Computed values

Compound  Case  Theory  Remark  Average antimony–fluorine bond length [angstrom]  ⟨r(Sb–OOH)⟩ [angstrom]  Mean bond length ⟨Sb–Ow⟩ [angstrom]  no. of H-bonds donated to outer H₂O  Number of hydrogen bonds donated to the solute by outer-shell water molecules
water-solvated [SbF₂(OH)(H₂O)₂] complex  square pyramidal, singlet  B3LYP-D4/C-PCM with 12 explicit outer waters  a structure keeps a stray imaginary mode  2.093  1.994  2.527  5  4